DFT results

At the PET-OMAD-S (machine-learned potential) level, Sc8Ru6CoRh in Cmmm (+3% uniaxial strain along [010]) shows a V/N of 15.9 Å³/atom.
According to GLLB-SC, BaSrZrTiO6 in F-43m (+4.5% uniaxial strain along [001], other dimensions held) (remark: doubtful) has a hole eff. mass (directional harmonic avg.) of 1.628 mₑ.
According to r2SCAN, MnRh2Cd4 in P4/mmm (on the lattice of MnRh2Ga4) has a θD from elastic constants of 288.0 K.
At the r2SCAN level, Ti3Ni2Cu in P-3m1 shows a mass density of 6.545 g/cm^3, an avg. NN distance rNN of 2.535 angstrom, an a of 4.207 angstrom, a cell parameter along the c axis of 5.371 angstrom and an average of the 14 shortest interatomic distances from the Ni site of 2.837 angstrom.
At the r2SCAN level, InAlPAs in P3m1 (-1.5% uniaxial strain along [1-100]) shows a calculated minimum direct band gap of 1.257 eV.
According to r2SCAN, Ge3Si3C4 in Imm2 (+0.75% shear strain between [010] and [100]) has an electronic DOS in a window of about ±0.2 eV centered on the Fermi energy of 0.114 states/eV per atom, a strain energy of 0.179 meV per atom and a shearing stress (τ) of 0.630 GPa.
According to PBEsol, TiTaCo in Fmmm has a calculated bandgap energy of 0.00 eV.
At the Stillinger-Weber (force field) level, HgZn4S2Te3 in Cm (-0.75% biaxial strain in the (001) plane) shows a strain energy of 0.979 meV per atom and an average in-plane stress (σxx + σyy)/2 (tensile > 0) of -0.825 GPa.
According to PBEsol, FeCu2 in P21/m (+3% shear strain between [100] and [010]) (remark: not the ground state) has a net magnetic moment μ of 0.00 μB/atom.
At the r2SCAN level, AuCN in P6mm shows a calculated minimum direct band gap of 2.250 eV.
At the r2SCAN level, YB2C2 in P4/mbm shows a heat of formation of -0.59 eV/atom.
At the r2SCAN level, Ni7AlGe2 in I4/mmm shows a V/N of 12.3 Å³/atom.
At the GLLB-SC level, monoclinic Ba2BiTaO6 (-4.5% uniaxial strain along [010]) (remark: doubtful) shows a hole eff. mass (directional harmonic avg.) of 0.462 mₑ.
According to r2SCAN, Pd2Zn3 in P-3m1 (+3% biaxial strain in the (0001) plane, other dimensions held) has an electronic DOS in a window of about ±0.2 eV centered on the Fermi energy of 0.350 states/eV per atom, a strain energy of 20.24 meV per atom and an average in-plane stress (σxx + σyy)/2 (tensile > 0) of 6.547 GPa.
According to r2SCAN, Pd4NiAgSn2 in P4/nmm has an optical reflectance for 589 nm light of 53.74 %, a refractive index at a wavelength of 589 nm of 1.928, a k at 589 nm of 2.846, a refractive index at a wavelength of 193 nm of 1.618 and a k at 193 nm of 1.710.
At the PBEsol level, Ta4NbMo in Amm2 shows a V/N of 17.2 Å³/atom.